DFT results

Crystal  Functional  Strain plus steric repulsion energy [eV per dimer]  Ionization energy E$_I$ [eV]
H–Si–NH–Si(O)(O)–SH dimers at −1% strain  DFT (PBE)  0.60  4.31
surface of H$_3$C–Si–Si–CH$_3$ dimers strained by +2%  DFT (PBE)  0.23  3.67